First-principles data

r²SCAN+rVV10 gives a W atom (bonded to O and 4 Cl, and to O of the surface) of intact adsorbed WOCl4 on amorphous Al₂O₃ with 7.2 OH groups/nm² (adsorbed at a surface density of 0.90 × 10¹⁴ per cm²) (remark: one small patch, and a learned potential made the glass; the surface is metastable, as it has a lower form; a bond of the surface opens) a r(W-O) of 1.68 Å, a shortest W–Cl bond of 2.30 Å, a max. W-Cl bond distance of 2.35 Å, a W–O bond length to the surface of 2.22 Å and a height relative to the topmost heavy atom of the surface before adsorption of 1.3 Å. HSE06 on r²SCAN geometries predicts that an In atom (bonded to 5 O at 2.10 to 2.24 Å) in amorphous indium gallium zinc oxide with an atomic ratio of In:Ga:Zn = 3:2:1 (non-defective cell, melt-quench realization 2) (remark: such values missed their lab check, which had only other elements; a learned potential made the glass) has a ¹¹⁵In NMR quadrupolar coupling parameter C_Q of 243 MHz. transition-state theory on ωB97M-V//r²SCAN+rVV10 gives MoO2Cl2 adsorbed on a full inhibitor layer of aniline (bound by aniline + OH* → C6H6N* + H2O; 3.4 per nm²) on amorphous SiO₂ with 4.1 OH/nm² (surface cell area 1.45 nm², p = 10 Pa) (remark: not checked against measurements; one patch of a glass that a learned potential made; the slab has a lower form; with estimated vibrations) a common logarithm of the fraction of sites occupied by the intact molecule at equilibrium at 400 °C, disregarding reactions of -8.7. r²SCAN+rVV10 gives the reaction Ni(tfac)* + Cl* → Ni vacancy + NiCl(tfac)(g) (tfac = trifluoroacetylacetonate) at a top Ni atom (originally bonded to 5 Cl) on NiCl₂(101̄4) surface (periodic surface cell, 1.44 nm² in area) (remark: not checked against measurements) a desorption energy of the etching product of 2.97 eV. PBEsol on HSE06 geometries predicts that V_Zn in IGZO (space group P2/m) (Ga and Zn ordered in rows, charge -1, spin 1/2, about Cs symmetry, nucleus: Zn with 4 O at 1.96 to 2.02 Å, 4.39 Å from the atom with the most spin) (remark: this charge is never the stable one) has an eQV_zz/h (⁶⁷Zn) of 5.96 MHz and a site spin magnetisation (Voronoi-cell integration) of 0.007 electrons. r²SCAN+rVV10 predicts that substitutional N_O defect at the (010) 180° domain wall of Pca2_1 HfO₂ (with the tetragonal pattern reversed and the polar layers in register, which is locally Pbca, at +1% biaxial strain across the polar axis, charge -1, defect at (0.25, 0.25, 0.25) of the non-polar parent's cell, 4-fold O site, one defect per 53 Å² of wall, wall moving with oxygen crossing the cation plane) (remark: not checked against measurements; uncorrected for its images' field, which can attract the wall) has an E_a for the wall step through the defect, easier direction of 0.885 eV, a harder-direction activation barrier for a domain-wall step across the defect of 0.891 eV, an overall activation energy for the domain wall to cross the defect, easier direction of 0.953 eV and a highest overall energy barrier for domain-wall motion past the defect in the harder direction of 0.964 eV. RPBE//rev-vdW-DF2 gives the reaction SiH2I2* → SiHI2* + H* on Si-terminated C49-TiSi2(021) (axes a < c < b) (remark: it probably has a faster way to split; the saddle is mainly another motion than the bond's breaking; further bonds break past the saddle) a transition-state energy relative to the gas-phase reactant of 0.62 eV. r²SCAN+rVV10 gives AlN(10-10), with one NH2 on each top Al and one H on each top N, after adsorbing 4.3 HF per nm² (periodic surface cell, 0.93 nm² in area) a mean QTAIM (Bader) atomic charge in the starting surface, surface N subsequently bonded to 1 added H of -1.55 e and a mean atoms-in-molecules (AIM) Bader charge after the modification for surface N having 1 added H in its coordination shell of -1.30 e.